Computed values

[hybrid DFT (HSE06)] Ca3MgTa2N6 (space group C2/m): calculated band gap = 1.79 eV
[hybrid DFT (HSE06)] ZnO (space group F-43m): calculated band gap = 2.41 eV [expt.: band gap 3.27 eV (zinc blende)]
[DFT (r2SCAN)] V-phase AlSc2Si2: density = 3.32 g/cm³, energy above competing phases = -25 meV/atom, cohesive energy = 4.93 eV/atom, states at Fermi level = 0.31 per eV per atom
[DFT (PBEsol)] MgSi7C7 (space group P3m1): bulk modulus = 187 GPa
[r2SCANh] GaGe2Si2As (space group P212121): calculated band gap = 1.75 eV
[r2SCAN, from the optical spectrum] Sr2LaZnTe2 (strontium lanthanum zinc telluride) (space group P-3m1), wavelength: 633, thickness: 10: plasma energy of the free electrons = 2.52 eV
[DFT (r2SCAN)] Mg3Rb2Cs2Br4Cl6 (space group Cmce): bulk modulus = 18 GPa
[r2SCAN+rVV10] Ag2GaNbO10As2 (space group Pna21): bulk modulus = 65 GPa